Simulation summary

Calculations on Na2MnSnTe4 (space group Cm) with MACE-MPA-0 (machine-learned potential) yield an energy of formation of -0.50 eV/atom.